Calculated properties

compound & case & method & remark & result \\
\hline
Cr at the (11-23)[1-100] symmetric tilt grain boundary of hcp Ru & substituting for Ru 1.7 Å from the boundary plane, one solute atom per 0.83 nm² & r2SCAN meta-GGA & this method missed its lab check & segregation energy from a substitutional site in bulk Ru (negative if bound) -0.24 eV \\
Zn at the coincidence interface of Ru(0001) with N-terminated wurtzite AlN(000-1) & one solute atom per 0.76 nm², matched at 4:3 surface cells, rotated by 30°, AlN strained by 0.5% and 0.5% & RPBE & not checked against measurements; an idealized interface, with no sites tried inside the AlN & segregation energy from a substitutional site in bulk Ru (negative if bound) (most stable site) -0.80 eV \\
F at the coincidence interface of Ru(0001) with two sheets of graphene & one solute atom per 0.82 nm², matched at 13:16 surface cells, rotated by 13.9°, graphene strained by -1% and -1% & RPBE+D4 & not checked against measurements; an idealized interface, with no sites tried inside the graphene; its dispersion energy is unsure; its electronic state is unsure & segregation energy from a substitutional site in bulk Ru (negative if bound) (most stable site) -3.31 eV \\
Mg at the coincidence-site interface formed by Ru(0001) and WC-structure TaN(0001) with Ta termination & substituting on the most compressed Ru site, one solute atom per 1.01 nm², matched at 16:13 surface cells, rotated by 13.9°, TaN strained by 2.2% and 2.2% & r2SCAN meta-GGA & not checked against measurements; an idealized interface, with no sites tried inside the TaN & segregation energy from a substitutional site in bulk Ru (negative if bound) -0.07 eV \\
Hf at the coincidence interface of Ru(0001) with O-terminated α-quartz SiO2(0001) & substituting on the most open Ru site, one solute atom per 0.82 nm², matched at 13:4 surface cells, rotated by 13.9°, SiO2 strained by -0.9% and -0.9% & r2SCAN meta-GGA & not checked against measurements; an idealized interface, with no sites tried inside the SiO2; the solute relaxes over 1 Å off that site & segregation energy from a substitutional site in bulk Ru (negative if bound) -3.96 eV \\
Cr at the coincidence interface of Ru(0001) with Ti-terminated TiN(111) & one solute atom per 1.01 nm², matched at 16:13 surface cells, rotated by 13.9°, TiN strained by 0.3% and 0.3% & RPBE & not checked against measurements; an idealized interface, with no sites tried inside the TiN & segregation energy from a substitutional site in bulk Ru (negative if bound) (most stable site) -0.07 eV \\